First-principles data

Within a mean-field microkinetic model on r²SCAN+rVV10//rev-vdW-DF2 (worse than guessing on published processes), thermal ALD of ruthenium films on Ru(0001) from the diene complex Ru(dmbd)(CO)₃ with HCOOH as the second reactant (doses: 10 Pa for 2 s then 100 Pa for 10 s, with 5 s purges, dmbd: 2,3-dimethylbutadiene) (remark: this model missed its lab check; the model has no sink for the precursor's carbon, so any that stays limits growth; no growth of Ru, with solid C favoured; that may be false, as this functional puts deposition too far uphill; not yet steady) is found to have a net Ru growth per cycle (100 °C) of 0.00 atoms/nm².
Within a mean-field microkinetic model on optB88-vdW//rev-vdW-DF2 (worse than guessing on published processes), thermal ALD of RuSi on Ru/Si-terminated CsCl-type RuSi(110) from [RuCl2(CO)3]2, then SiHCl3, then H2 (doses: 10 Pa for 2 s then 100 Pa for 10 s then 100 Pa for 10 s, with 5 s purges) (remark: this model missed its lab check; growth from the precursor alone may be false; the model has no sink for the precursor's carbon, so any that stays limits growth; some by-products' volatility is assumed; self-limited growth, off the film's composition) is found to have a net Ru growth per cycle (200 °C) of 5.0 atoms/nm² and a net Si growth per cycle (200 °C) of 2.7 atoms/nm².